amorphous InGaZnO4 (cooled at 270 K/ps), O atom (of a hydroxyl; neighbours Ga at 2.06 Å (which has 5 O), Zn at 2.14 Å (5 O), In at 2.17 Å (6 O); H at 0.964 Å; 0.96 Å from the defect) at interstitial H (charge +1; as a hydroxyl; nearest metals Ga at 2.3 Å, In at 2.5 Å, Ga at 2.5 Å, Zn at 2.6 Å and Ga at 2.7 Å), 1 eV broadening, energy scale calibrated to ZnO's measured peak / r²SCAN with half a core hole (remark: such values missed their lab check; a learned potential made the glass) / O K-edge absorption onset at a cross section of 0.25 Mb: 534.02 eV / normalized first moment of the O K-edge XAS spectrum over 528–548 eV: 540.35 eV / location of the 1st of 3 maxima in the O K-edge absorption cross-section: 536.3 eV / energy position of oxygen K-edge XANES peak 2 of 3: 540.9 eV / O K-edge XAS peak energy E_peak (3rd of 3): 544.5 eV